At the r2SCAN on HSE06 geometries level, Sc on Hf's site next to interstitial Li in monoclinic HfO2 (P21/c) (charge +1, spin 1/2, about C1 symmetry, nucleus: Sc with 7 O at 2.04 to 2.27 Å and 1 Li at 2.43 Å, part of the defect, 2.19 Å from the atom with the most spin) shows a net spin on the atom (in its Voronoi cell) of -0.012 electrons. At the r2SCAN level, an O atom (bonded to 1 In and 2 Ga; 2.53 Å from the defect) at an O vacancy (charge +2; the missing O was bonded to 2 Ga and 1 Zn; nearest metals Ga at 1.6 Å, Ga at 2.4 Å, Zn at 2.7 Å, Ga at 3.0 Å and Ga at 3.5 Å) in amorphous InGaZnO_x (In/Ga/Zn molar ratio 1/4/1) (remark: such values missed their lab check; a learned potential made the glass; includes a lasting rearrangement of the glass) shows a quadrupole coupling C_Q of ¹⁷O of 4.05 MHz and a field-gradient asymmetry η of 0.52. At the HSE06 ΔSCF level, an O atom (bonded to 1 H at 1.00 Å and 2 Ga at 1.80 to 2.00 Å; bonded to the added H; 2.4 Å into the amorphous InGaZnO4 from the interface) at an O vacancy with added 2 H (charge +4; 1.9 Å into the amorphous InGaZnO4 from the interface) in a stack of Al2O3 on InGaZnO4 (both amorphous) (remark: atoms' shifts narrowly missed their lab check; one small model of the interface; includes a wider rearrangement of the stack; atoms move off their sites; the passivant doesn't stay bonded at the defect) shows a core-level O 1s binding-energy shift (relative to the mean line inside the amorphous InGaZnO4 without the defect) of 2.74 eV. According to DD-RSH-CAM, Ru_{Ga} in luzonite Ga0.75Al0.25As (No. 215) (an ordered alloy) has a distance from the Ru atom to its nearest neighbour, As (charge -2) of 2.44 Å and a displacement of the Ru atom from the lattice site (charge -2) of 0.00 Å.